Calculated properties

Compound	Space group	Case	Theory	Remark	Surface energy [J/m2]
monoclinic KSbO$_{2}$	C2/c	(001) slab, 6.9 Å film	LAK	doubtful: it includes the strain energy of another functional's geometry	0.37
HfTiN2	P4/nmm	(100) surface, 6.3 Å film	DFT-PBE	-	2.62
orthorhombic manganese vanadium oxide MnVO$_{4}$	Cmmm	(100) slab, 12.6 Å film	DFT (LDA)	doubtful: it includes the strain energy of another functional's geometry	1.18
tetragonal Ag-Cu-In compound Ag$_{2}$CuIn	I$\bar{4}$m2	(100) slab, 8.1 Å film	DFT-PBEsol	-	1.08
tetragonal hafnium tantalum niobium carbide HfTaNbC$_{3}$	I4mm	(110) slab, 6.7 Å film	PET-OMat-S (machine-learned potential)	-	1.36
orthorhombic WVGe$_{2}$Si$_{2}$	Cmmm	(010) slab, 4.0 Å film	WC	doubtful: it includes the strain energy of another functional's geometry	1.98
cubic aluminum nitride AlN	F$\bar{4}$3m	(110) slab, 6.2 Å film	PBE+D3(BJ)	doubtful: it includes the strain energy of another functional's geometry	2.67
orthorhombic hafnium tin sulfide HfSnS$_{4}$	Imma	(110) slab, 7.7 Å film	DFT-PBE	doubtful: it includes the strain energy of another functional's geometry	0.37
monoclinic TiSiN$_{2}$O	Cc	(010) slab, 5.8 Å film	MACE-MPA-0+D3(BJ) (machine-learned potential)	-	1.56
orthorhombic Nb-V-Sn compound Nb$_{2}$VSn	Ama2	(010) slab, 7.3 Å film	DFT-PBE	-	2.00
rhombohedral Pd-Au compound PdAu	R$\bar{3}$m	(11$\bar{2}$0) slab, 8.5 Å film	DFT-PBE	doubtful: it includes the strain energy of another functional's geometry	1.29
orthorhombic platinum germanide PtGe$_{2}$	Pnnm	(010) slab, 12.4 Å film	PET-OMat-S (machine-learned potential)	-	0.91
CaF2-type CoSi$_{2}$	-	(111) slab, 18.4 Å film	DFT-PBE	doubtful: it includes the strain energy of another functional's geometry	1.46
ε-FeSi	P2$_{1}$3	(001) slab, 11.2 Å film	rev-vdW-DF2	doubtful: it includes the strain energy of another functional's geometry	2.70
SnSb	P4/mmm	(100) surface, 15.5 Å film	DFT (LDA)	doubtful: it includes the strain energy of another functional's geometry	0.50
orthorhombic In$_{3}$PSb$_{2}$	Imm2	(010) slab, 13.4 Å film	PET-MAD-S 1.6+D3(BJ) (machine-learned potential)	-	0.56
CdSnO3	C2/m	(001) surface, 14.4 Å film	DFT-PBEsol	doubtful: it includes the strain energy of another functional's geometry	0.99
cubic Co-Cu-Al compound CoCuAl	F$\bar{4}$3m	(110) slab, 3.9 Å film	PET-OMat-S (machine-learned potential)	-	1.23
RuCuAl2	P4/mmm	(110) surface, 4.3 Å film	DFT-PBEsol	-	1.92
tetragonal Zr-Ir compound Zr$_{2}$Ir	I4/mcm	(101) slab, 10.6 Å film	optB88-vdW	-	2.04
H4NF	P63mc	(10-10) surface, 11.3 Å film	r²SCAN+D3(BJ)	-	0.23
Fe2Co2PtNi	Amm2	(010) surface, 5.5 Å film	DFT (r2SCAN)	doubtful: it includes the strain energy of another functional's geometry	2.36
tetragonal titanium tantalum niobium carbide TiTaNbC$_{3}$	I4mm	(110) slab, 6.6 Å film	DFT-PBEsol	-	1.72
orthorhombic Ta-W compound TaW	Cmme	(110) slab, 7.9 Å film	EAM (force field)	-	2.63
orthorhombic tungsten molybdenum silicide W$_{2}$MoSi$_{6}$	C222	(001) slab, 19.8 Å film	DFT-PBE	doubtful: it includes the strain energy of another functional's geometry	2.00
V3B2	P4/mbm	(100) surface, 8.5 Å film	DFT-PBEsol	-	4.29
rhombohedral yttrium aluminum oxide YAlO$_{3}$	R$\bar{3}$c	(11$\bar{2}$0) slab, 5.3 Å film	DFT-PBEsol	-	1.32
rock-salt TiN	Fm$\bar{3}$m	(001) slab, 8.5 Å film	PW91	doubtful: it includes the strain energy of another functional's geometry	1.32
tetragonal Ca-Mn-Zn compound CaMnZn$_{2}$	P4/nmm	(100) slab, 8.1 Å film	DFT-PBEsol	-	0.28
monoclinic Li-Al compound Li$_{9}$Al$_{4}$	C2/m	(001) slab, 5.2 Å film	DFT-PBEsol	-	0.62
monoclinic ordered Sn$_{0.5}$Ge$_{0.5}$S$_{0.5}$Te$_{0.5}$	Cm	(010) slab, 8.4 Å film	WC	doubtful: it includes the strain energy of another functional's geometry	0.35
SnSiO4	P-421m	(100) surface, 8.9 Å film	PBEsol+D3(BJ)	doubtful: it includes the strain energy of another functional's geometry	1.48